Computed values

Crystal; System; Theory; Density of electronic states g(E) within roughly 0.2 eV on either side of the Fermi level [states/eV per atom]
dihafnium selenide; slab cut parallel to the (0001) plane, approximately 12 Å thick, with Sn on the outermost Hf sites; r²SCAN+SOC; 0.347